Q: What does ωB97M-V//r²SCAN+rVV10 give for the ligand transfer Cl* + Sn(acac)2 → acac* + SnCl(acac), which hands acac to a top Mg atom (originally bonded to 5 Cl) on (10-14)-oriented MgCl<sub>2</sub> surface (simulation cell with a 1.56 nm² cross-section parallel to the surface) (remark: not checked against measurements)?
A: The energy of the most stable bound configuration located relative to reactants at infinite separation is -1.96 eV and the ΔE<sub>rxn</sub> from the most strongly bound state found to the separated products is 1.32 eV.

Task: estimate the r²SCAN+rVV10 result for the ligand transfer F* + Ga(CH3)3 → CH3* + GaF(CH3)2, which hands CH3 to a top Hf atom (originally bonded to 5 F and 1 O) on amorphous HfO<sub>2</sub> (6.7 F nm⁻²) (simulation cell with a 1.19 nm² cross-section parallel to the surface) (remark: not checked against measurements; one patch of a glass that a learned potential made; the surface is metastable, as it has a lower form).
Answer: energy of the most stable bound configuration located relative to reactants at infinite separation -1.32 eV and ΔE<sub>rxn</sub> from the most strongly bound state found to the separated products 2.25 eV